SrCa(O₂)₂ (C2/m) | r²SCAN+rVV10 | heat of formation: -2.16 eV atom⁻¹
InSnI3 (R3c) | r²SCAN+rVV10 | calculated direct gap Eg^dir: 1.22 eV
lithium calcium nitride (Li₂Ca₂N) (R-3m) | r²SCAN+rVV10 | net magnetic moment μ: 0.00 μB per atom
Pb7Sb2F20 (P21/m) | r²SCAN+rVV10 | volume per atom: 16.2 A^3/atom
ScAlTiO5 (Amm2) | r²SCAN, of the electrons alone, at long wavelengths | n_max − n_min: 0.010 | refractive index: 2.042
calcium indium silicide (CaInSi) (P3m1), spin-orbit: if heavy | anisotropic Eliashberg theory in r²SCAN | anisotropic Eliashberg Tc with the r2SCAN functional (incl. SOC correction, if any): 5.5 K
orthorhombic ZnGeN2 (Pna21) | r²SCAN with the gap of HSE06, with independent particles | Im(ñ) of the film at 532 nm: 0.00 | thin-film refractive index (n) at λ = 532 nm: 2.32
SbClF6 (C2/m), (021) surface | r²SCAN+rVV10 | surface energy per unit area: 0.17 J m-2
Sc3NbB6 (Amm2) | r²SCAN | modulus of elasticity in shear: 182 GPa | Young's modulus: 415 GPa
CuPtO2 (Pmmm), temperature: 300 | Boltzmann equation in PET-MAD, on a structure that the potential relaxed and DFT didn't | κC/(κP + κC) at 300 K (phonon BTE, ML potential): 0.24 % | four-phonon scattering fraction for heat-carrying phonons at 300 K (BTE, MLIP): 7.0 % | cutoff MFP giving half of the total lattice thermal conductivity at 300 K by the BTE with a machine-learned force field: 78.8 nm | MLIP lattice thermal conductivity in the a direction at 300 K from the phonon BTE: 26.30 W/m·K | lattice thermal conductivity along the b axis at 300 K from the Boltzmann transport equation with a machine-learning potential: 67.68 W/m·K | κph ∥ c (300 K, BTE, ML potential): 23.09 W/m·K
Er-Hg-Ga compound Er₂Hg₃Ga (P3m1) | r²SCAN | calculated density: 12.19 g cm⁻³ | decomposition energy ΔEd (compound minus competing phases): 27 meV atom⁻¹ | DOS at the Fermi level: 0.40 per eV per atom
La₂GeI₂ (R-3m) | r²SCAN+D4 | modulus of elasticity in shear: 12 GPa | Young's modulus: 31 GPa